Calculated properties

tetragonal MgLiCuSnSe₄ (I4̄); r2SCAN50; energy relative to the composition-weighted average of MgCu₂SnSe₄ and MgLi₂SnSe₄ in their I4̄ forms: 4.601 meV/atom